Hf2InN (R-3m), B substituting for N, 1 in 7 / r2SCAN meta-GGA (remark: doubtful) / substitution energy 1.39 eV